DFT results

We ran HSE06 hybrid DFT on a silver dopant on a cadmium site (Ag_Cd) in CdS4Yb2 (space group I41/amd) (1-in-4 replacement) and found that its D(E) averaged from about 0.4 eV below to about 0.4 eV above EF is 0.630 states/eV per atom.
When the (101) surface of Co8Al (space group I4/mmm) (9.4 Å film) is calculated with r2SCAN meta-GGA, the surface energy per unit area is 2.63 J/m2.
When the (110) surface of MnRh3Ti4 (space group P4/mmm) (thickness t = 4.2 Å) is calculated with PET-OMat-S (machine-learned potential), the surface energy per unit area is 1.92 J/m2.
We ran GGA-PBEsol on an arsenic dopant on an antimony site (As_Sb) (next to 1 Ga and 3 In) in AlGa2In3Sb6 (space group Pm) (1-in-12 replacement) and found that its ΔE_sub is -0.25 eV.
We ran HSE06+D3 on a sheet of SiAsS (space group P-1) (1 layer) and found that its ionization potential is 6.06 eV.
When a mercury dopant on a gallium site (Hg_Ga) in AsBaGaRh2 (space group I4mm) (1-in-5 replacement) is calculated with r2SCAN meta-GGA, the D(E) averaged from about 0.4 eV below to about 0.4 eV above EF is 0.312 states/eV per atom.
When a neutral carbon-site vacancy (V_C) (site 3 of 4) in C3Si2Zr (space group Pmm2) (supercell size: 48 atoms) is calculated with GGA-PBEsol, the computed HOMO-LUMO energy gap ΔEHL is 0.018 eV.
When the (110) surface of Sc3Se (space group I-4) (thickness t = 7.8 Å) is calculated with optB88-vdW (remark: doubtful: it includes the strain energy of another functional's geometry), the surface energy per unit area is 1.16 J/m2.
We ran GGA-PBEsol on the (11-20) surface of Cd2MgS2Te (space group P3m1) (thickness t = 4.2 Å) and found that its surface energy per unit area is 0.30 J/m2.
When the (100) surface of AlO8ScTa2 (space group Cmmm) (thickness t = 9.7 Å) is calculated with SOGGA (remark: doubtful: the gap is so narrow that the bands may be crossed or inverted), the computed Eg (direct) is 0.119 eV.
When a neutral beryllium-site vacancy (V_Be) in As3Be4Na (space group P4/mmm) (64-atom cell, μi = μi(pure element)) is calculated with BEEF-vdW (remark: doubtful: it includes the strain energy of another functional's geometry), the defect formation enthalpy ΔHf is 0.56 eV.
When the (11-20) surface of LiAuH2 (space group R-3m) (14.1 Å film) is calculated with r²SCAN+D3(BJ)-ATM (remark: doubtful: the k-points may have missed a band edge, or a crossing of bands), the CBM depth below vacuum is 3.81 eV.
When the (110) surface of V5Pd (space group C2/m) (11.4 Å film) is calculated with rVV10 (remark: doubtful: it includes the strain energy of another functional's geometry), the surface energy per unit area is 2.71 J/m2.
When Mo2S2SeTe (space group C2/m) is calculated with MACE-MPA-0+D3(BJ) (machine-learned potential), the bulk modulus is 55 GPa.
When Ag3Cu2Al3 (space group P3m1) is calculated with HSE06 hybrid DFT (remark: doubtful: it includes the strain energy of another functional's geometry), the formation energy is 0.01 eV atom⁻¹.
We ran DFT-LDA on a bromine dopant on a chlorine site (Br_Cl) in Cl3InMg (space group Pm-3m) (1-in-24 replacement) (remark: doubtful: it includes the strain energy of another functional's geometry) and found that its ΔE_sub is 0.43 eV.
We ran r²SCAN+rVV10 on Cr3Pd7 (space group C2/m) (remark: not the ground state) and found that its magnetization M is 1.06 μB/atom.
We ran HSE06+D3 on InAlGaSe3 (space group Cm) and found that its calculated density is 4.630 g/cm^3, its average nearest-neighbor distance is 2.472 Å, its cell length a is 17.18 Å, its unit cell dimension b is 3.828 Å, its lattice parameter c is 10.20 Å and its lattice parameter β (conventional cell) is 106.3 deg.
When a neutral O interstitial in Ba2TiRuO6 (space group I4/mmm) (30-atom cell) is calculated with GGA-PBEsol, the D(E) averaged from about 0.4 eV below to about 0.4 eV above EF is 0.299 states/eV per atom, the spin polarisation in the vicinity of the Fermi level is -39.58 %, the total spin magnetic moment of the cell is 5.989 μB and the maximum local spin moment is 1.165 μB.
We ran DFT-LDA on 4Hb-TaS2 (space group P63/mmc) and found that its D(E) averaged from about 0.4 eV below to about 0.4 eV above EF is 0.530 states/eV per atom.
When Y2CdZnAs2O2 (space group P-4m2) is calculated with r2SCAN meta-GGA, the average volume per atom is 18.1 Å3/atom.
When a chlorine dopant on an oxygen site (Cl_O) (site 1 of 3) in Ga2O4Sn (space group Ama2) (1-in-24 replacement) is calculated with r2SCAN meta-GGA, the cell length a is 8.595 Å, the unit cell dimension b is 9.644 Å, the lattice parameter c is 5.208 Å, the average distance from the dopant site to its 2 nearest neighbors is 2.547 Å and the lattice volume change on a per-atom basis is 3.387 %.
We ran SevenNet-l3i5 (machine-learned potential) on Ba2OS5Sn2 (space group I4/mmm) (remark: doubtful: the cell and its end members may not have kept one structure) and found that its ΔH_mix relative to BaSnO3 (Pm-3m) and BaSnS3 (Pm-3m) is 38.62 meV atom⁻¹.
We ran r2SCAN meta-GGA on the (010) surface of BrHK2S (space group P21/m) (thickness t = 9.6 Å) and found that its surface energy per unit area is 0.25 J/m2.
We ran r2SCAN meta-GGA on the (100) surface of NbRu5 (space group Cmmm) (thickness t = 3.8 Å) and found that its computed E_gap is 0.00 eV.
We ran DFT-LDA on a phosphorus dopant on an oxygen site (P_O) (6-fold site) in CsNaO3Ti (space group Cmcm) (1-in-18 replacement) (remark: doubtful: it includes the strain energy of another functional's geometry) and found that its ΔE_sub is 7.45 eV.
We ran GGA-PBEsol on a palladium dopant on a gold site (Pd_Au) in Au2CaMg2 (space group P2/m) (1-in-12 replacement) and found that its D(E) averaged from about 0.4 eV below to about 0.4 eV above EF is 0.451 states/eV per atom.
We ran rVV10 on Sb substituting for Se in Nb3WSeTe7 (space group Cm) (1 in 4) (remark: doubtful: the cells may differ in a second way, such as a distortion that only some of them made, so their differences needn't come from the stated change) and found that its cell length a is 6.382 Å, its unit cell dimension b is 3.685 Å, its lattice parameter c is 27.63 Å and its lattice volume change on a per-atom basis is 0.114 %.
When the (001) surface of Cu3PtZn (space group C2/m) (thickness t = 16.5 Å) is calculated with HSE06 hybrid DFT, the vacuum work function is 4.16 eV.
When AuBr2ClRb4 (space group P2/m) is calculated with PET-OMAD-S (machine-learned potential), the average volume per atom is 39.0 Å3/atom.
When a (10-10) film of Al3Ga2IrSc3 (about 12 Å thick, orientation given in the ordered crystal's axes, with indium in place of the outermost gallium) is calculated with GGA-PBEsol, the vacuum work function is 3.82 eV.
We ran HSE06 hybrid DFT on the (010) surface of ScZnSn (space group Pnma) (8.6 Å film) (remark: doubtful: it includes the strain energy of another functional's geometry) and found that its surface energy per unit area is 1.01 J/m2.